Calculated properties

Task: estimate the HSE result for Ge on Zn's site with added H near the interface of amorphous Al2O3 on amorphous InGaZn4O7 (2.3 Å into the amorphous InGaZn4O7 from interface 1) (remark: one site in one model; the glass itself may hold the carrier; includes a wider rearrangement of the stack; its depth differs with its charge; this method missed its lab check).
Answer: thermodynamic transition level ε(+3/+1) relative to the valence band maximum of amorphous InGaZn₄O₇ 2.20 eV

Q: What does HISS give for N on O's site with added H near the interface of amorphous HfO2 on amorphous InGaZn4O7 (6.7 Å into the amorphous InGaZn4O7 from interface 1) (remark: one site in one model; the passivant doesn't stay bonded at the defect; includes a wider rearrangement of the stack; its depth differs with its charge; the same calculation in HSE06 missed its lab check)?
A: The thermodynamic transition level ε(+4/+3) relative to the valence band maximum of amorphous InGaZn₄O₇ is 1.69 eV and the thermodynamic transition level ε(+3/0) relative to the valence band maximum of amorphous InGaZn₄O₇ is 1.96 eV.